DFT results

AgAl7 [P2/m] | HSE06 | calculated energy band gap 0.0 eV